First-principles data

Ac₂NiCoO₆ (R3̄)
functional: r²SCAN
formation energy: -2.52 eV/atom

LuPdTe (F4̄3m)
functional: r²SCAN
formation energy: -0.88 eV/atom

MnCoB (Fmmm)
functional: GGA-PBE
formation energy: -0.30 eV/atom

Ag₂PaF₇ (C2/c)
functional: r2SCAN+rVV10
formation energy: -2.95 eV/atom

KCuNiF₆ (F4̄3m)
functional: r2SCAN+U
formation energy: -2.24 eV/atom

AcCl₂F (P6₃/mmc)
functional: optB86b-vdW
formation energy: -3.26 eV/atom

PbTa2O6 (P-31m)
functional: r²SCAN
formation energy: -2.74 eV/atom

NaSbSe2 (C2/c)
functional: HSEsol
formation energy: -0.71 eV/atom

Be₃H₄ClF (P1)
functional: HSE
formation energy: -0.84 eV/atom

NaLiSn2S5 (C2221)
functional: r²SCAN
formation energy: -0.81 eV/atom

UNi2Sn (Fm-3m)
functional: r²SCAN
formation energy: -0.26 eV/atom

Cs₂CoSiO₅ (R3m)
functional: r2SCAN+U
formation energy: -1.96 eV/atom